DFT results

rev-vdW-DF2 run on (101) surface of α-cristobalite SiO2 with 4.9 Q³ silanols/nm², band of the rock of CH3 bonded to C (the lower in wavenumber of 2 such; 4 modes per cell) at the reacting site after the step O-H* + Ru(EtCp)(dmpd) → O-Ru(dmpd)* + EtCpH (dmpd = 2,4-dimethylpentadienyl), 1.6 nm² cell (remark: not checked against measurements; the product may have lower forms) finished: infrared intensity (per cell, field normal to the surface) = 53 km/mol
PBEsol run on H-saturated Si(100)-2×1 (two H per dimer, one on each Si), band of the antisymmetric Si-C stretch of CH3 bonded to Si (mixed with the rock of CH3 bonded to Si; one mode per cell) at the reacting site after the step Si-H* + SiMe3Cl → Si-SiMe3* + HCl, 1.2 nm² cell (remark: not checked against measurements; the product may have lower forms; rough, from few k-points) finished: infrared intensity (per cell, summed over both in-plane directions) = 13 km/mol
r²SCAN+rVV10 run on uncovered (110) face of molybdenum, band of the umbrella of CH3 bonded to Al and Mo (one mode per cell) at the reacting site after the step AlHMe2 → AlMe2* + H*, 1.1 nm² cell (remark: not checked against measurements; the product may have lower forms) finished: infrared intensity (per cell, field normal to the surface) = 0.0 km/mol
r²SCAN+rVV10 run on NH2/NH-terminated β-Si3N4(0001) (6.0 NH2 nm⁻², 6.0 NH nm⁻²), band of the symmetric N-H stretch of weakly hydrogen-bonded NH2 bonded to Hf and Si (one mode per cell) at the reacting site before the step N-Hf(NH2)(NEtMe)2* + NH3 → N-Hf(NH2)2(NEtMe)* + HNEtMe (earlier: Hf(NEtMe)4 binds at N-H and loses NEtMe as HNEtMe, then NH3 replaces the grafted group's NEtMe with NH2, releasing HNEtMe), 1.5 nm² cell (remark: not checked against measurements) finished: infrared intensity (per cell, field normal to the surface) = 0.1 km/mol
PBEsol run on dimerized Ge(100)-(2×1) slab with one Ge–OH and one Ge–H bond per dimer (all Ge–OH on the same side of the row), band of the bend of OH bonded to Ge (mixed with the antisymmetric N-C stretch of CH3 bonded to N; rock of CH3 bonded to N; one mode per cell) at the reacting site after the step O-H* + Hf(NMe2)4 → O-Hf(NMe2)3* + HNMe2, 1.3 nm² cell (remark: not checked against measurements; another conformer than in r2SCAN+rVV10; the product may have lower forms) finished: infrared intensity (per cell, field normal to the surface) = 35 km/mol
PBEsol run on amorphous InGaZnO4 with 6.9 OH/nm², band of the In-O stretch of OH bonded to Ga and In (mixed with the skeletal bend at OH bonded to Ga and In; skeletal bend at Mo bonded to Cl and four O; one mode per cell) at the reacting site before the step O-H* + O-MoO2Cl* → (O)2MoO2* + HCl (earlier: MoO2Cl2 binds at O-H and loses Cl as HCl), 1.2 nm² cell (remark: not checked against measurements; one small patch, and a learned potential made the glass; less sure, as it couples to atoms that were held; rough, from few k-points) finished: infrared intensity (per cell, summed over both in-plane directions) = 110 km/mol
rev-vdW-DF2 run on uncovered (111) face of iridium, band of the symmetric C-H stretch of CH3 bonded to Si (3 modes per cell) at the reacting site after the step SiHMe3 → SiMe3* + H*, 1.0 nm² cell (remark: not checked against measurements; the product may have lower forms) finished: infrared intensity (per cell, field normal to the surface) = 1.1 km/mol
PBEsol run on bare Ru(0001), band of the C-H stretch of CH3 bonded to N (the 5th highest in wavenumber of 7 such; 2 modes per cell) at the reacting site after the step Ta(NMe2)5 → Ta(NMe2)4* + NMe2*, 1.0 nm² cell (remark: not checked against measurements; another conformer than in r2SCAN+rVV10; the product may have lower forms) finished: infrared intensity (per cell, field normal to the surface) = 0.3 km/mol
rev-vdW-DF2 run on uncovered (111) face of rhodium, band of the antisymmetric deformation of CH3 bonded to two Rh (mixed with the umbrella of CH3 bonded to two Rh; the higher in wavenumber of 2 such; one mode per cell) at the reacting site after the step AlMe3 → AlMe2* + Me*, 1.0 nm² cell (remark: not checked against measurements; the product may have lower forms) finished: infrared intensity (per cell, field normal to the surface) = 0.2 km/mol
rev-vdW-DF2 run on hydroxylated monoclinic HfO2(-111) with terminal and bridging OH densities of 2.3 and 2.3 nm⁻² respectively, band of the C-H stretch of CH bonded to two C and Hf (10 modes per cell) at the reacting site after the step O-H* + HfCp2Cl2 → O-Hf(C5H5)2Cl* + HCl, 1.3 nm² cell (remark: not checked against measurements; the product may have lower forms) finished: infrared intensity (per cell, field normal to the surface) = 19 km/mol
PBEsol run on hydroxylated α-Al2O3(0001) slab bearing 15.3 bridging OH per square nanometer of surface, band of the symmetric Hf-O stretch of O bonded to two Al and Hf (mixed with the skeletal bend at Al bonded to six O; symmetric Al-O stretch of O bonded to two Al and Hf; one mode per cell) at the reacting site after the step O-H* + (O)2HfCl2* → (O)3HfCl* + HCl (earlier: HfCl4 binds at O-H and loses Cl as HCl, then the grafted group loses Cl as HCl to another O-H), 1.4 nm² cell (remark: not checked against measurements; the product may have lower forms; rough, from few k-points) finished: infrared intensity (per cell, summed over both in-plane directions) = 26 km/mol
rev-vdW-DF2 run on OH-terminated 4H-SiC(0001) (one OH per surface Si atom), band of the O-H stretch of weakly hydrogen-bonded OH bonded to Hf and Si (one mode per cell) at the reacting site after the step O-H* + HfCl4 → O-HfCl3* + HCl, 1.0 nm² cell (remark: not checked against measurements; an idealized termination; the product may have lower forms) finished: infrared intensity (per cell, field normal to the surface) = 1.1 km/mol
rev-vdW-DF2 run on uncovered (111) face of aluminum, band of the antisymmetric deformation of CH3 bonded to C (5 modes per cell) at the reacting site after the step Ru(dmbd)(CO)3 → Ru(dmbd)(CO)2* + CO* (dmbd = 2,3-dimethylbutadiene), 1.1 nm² cell (remark: not checked against measurements; the product may have lower forms) finished: infrared intensity (per cell, field normal to the surface) = 11 km/mol
PBEsol run on AlN(10-10), with one NH2 on each top Al and one H on each top N, band of the rock of NH2 bonded to Al (mixed with the Al-N stretch of NH2 bonded to Al; 4 modes per cell) at the reacting site after the step N-H* + N-Hf(NH2)3* → (N)2Hf(NH2)2* + NH3 (earlier: HfCl4 binds at N-H and loses Cl as HCl, then NH3 replaces the grafted group's Cl with NH2, releasing HCl (three times)), 0.9 nm² cell (remark: not checked against measurements; the product may have lower forms; rough, from few k-points) finished: infrared intensity (per cell, summed over both in-plane directions) = 590 km/mol
rev-vdW-DF2 run on bare GaAs(110) surface with no adsorbates, band of the symmetric C-H stretch of CH3 bonded to N (2 modes per cell) at the reacting site after the step SiMe3(NMe2) → SiMe3* + NMe2*, 1.4 nm² cell (remark: not checked against measurements; the product may have lower forms) finished: infrared intensity (per cell, field normal to the surface) = 21 km/mol
PBEsol run on uncovered (110) face of tungsten, band of the symmetric Ru-C stretch of CH bonded to two C and Ru (mixed with the symmetric W-Ru stretch of Ru bonded to five C and four W; one mode per cell) at the reacting site after the step RuCp2 → Ru(C5H5)* + C5H5*, 1.1 nm² cell (remark: not checked against measurements; the product may have lower forms) finished: infrared intensity (per cell, field normal to the surface) = 0.0 km/mol
PBEsol run on hydroxylated hexagonal La2O3(0001), with 10.0 OH per nm², band of the bend of OH bonded to Hf and two La (the 3rd highest in wavenumber of 4 such; one mode per cell) at the reacting site after the step O-HfCl3* + H2O → O-HfCl2(OH)* + HCl (earlier: HfCl4 binds at O-H and loses Cl as HCl), 1.2 nm² cell (remark: not checked against measurements; one of several forms of this termination; the product may have lower forms; less sure, as it couples to atoms that were held; rough, from few k-points) finished: infrared intensity (per cell, summed over both in-plane directions) = 110 km/mol
rev-vdW-DF2 run on hydroxylated (001) surface of monoclinic ZrO2 with 7.5 bridging OH groups per nm², band of the antisymmetric Zr-O stretch of OH bonded to two Zr (2 modes per cell) at the reacting site after the step O-H* + MoO2Cl2 → O-MoO2Cl* + HCl, 1.1 nm² cell (remark: not checked against measurements; the product may have lower forms; less sure, as it couples to atoms that were held) finished: infrared intensity (per cell, field normal to the surface) = 7.6 km/mol